As2C2HfTa3(11-20) slab (P3m1), film thickness 8.3 Å
functional: DFT (r2SCAN)
average nearest-neighbour interatomic distance: 2.267 Å
separation of the film's two opposite outermost atomic planes: 7.425 Å
separation of the closest pair of atoms: 2.112 Å

Cu2Nb(10-10) slab (P63/mmc), film thickness 4.2 Å
functional: DFT (r2SCAN)
average nearest-neighbour interatomic distance: 2.417 Å
separation of the film's two opposite outermost atomic planes: 2.696 Å
separation of the closest pair of atoms: 2.403 Å

Ni2In2Bi (P3m1), (11-20) surface, 4.4 Å film
functional: DFT (PBEsol)
average nearest-neighbour interatomic distance: 2.533 Å
separation of the film's two opposite outermost atomic planes: 3.552 Å
separation of the closest pair of atoms: 2.356 Å

NbSnTi2(001) slab (Cmcm), film thickness 4.7 Å
functional: DFT (r2SCAN)
average nearest-neighbour interatomic distance: 2.753 Å
separation of the film's two opposite outermost atomic planes: 3.288 Å
separation of the closest pair of atoms: 2.679 Å

InIrO4(001) slab (P21/c), film thickness 5.2 Å
functional: DFT (r2SCAN)
average nearest-neighbour interatomic distance: 1.938 Å
separation of the film's two opposite outermost atomic planes: 4.421 Å
separation of the closest pair of atoms: 1.830 Å

ordered In0.6Ga0.4P(100) slab (C2), film thickness 18.0 Å
functional: DFT (r2SCAN)
average nearest-neighbour interatomic distance: 2.422 Å
separation of the film's two opposite outermost atomic planes: 18.24 Å
separation of the closest pair of atoms: 2.237 Å

Co2MgZr(110) slab (Fm-3m), film thickness 6.5 Å
functional: DFT (r2SCAN)
average nearest-neighbour interatomic distance: 2.550 Å
separation of the film's two opposite outermost atomic planes: 4.845 Å
separation of the closest pair of atoms: 2.487 Å

FeIr2Pt, (100) thin film, ca. 8 Å thick, outermost iron exchanged for cobalt
functional: DFT (PBEsol)
average nearest-neighbour interatomic distance: 2.569 Å
distance between the outermost atomic planes: 5.713 Å
first-neighbor distance from a substitutional site to the film's host atoms: 2.559 Å